DFT results

1. monoclinic Ba7ZnNb16O48 [Pm]: r²SCANh formation energy -3.05 eV atom⁻¹
2. cubic TaMo [Pm-3m]: DFT (r2SCAN) formation energy -0.20 eV atom⁻¹
3. Cd(OH)F [P212121]: r²SCAN+rVV10 formation energy -1.73 eV atom⁻¹
4. monoclinic ordered Mg0.25Zn0.75AlBO4 [Pm]: DFT (r2SCAN) formation energy -2.70 eV atom⁻¹